Calculated properties

When a film, in (010) orientation, of Y3Si (about 14 Å thick, with La for the outermost Y) is calculated with DFT-PBEsol, the electron work function is 2.60 eV.

When the Ag2Zn3Ga2 (001) surface [#12] (13.0 Å film) is calculated with DFT-HSE06, the theoretical VBM–CBM gap is 0.00 eV.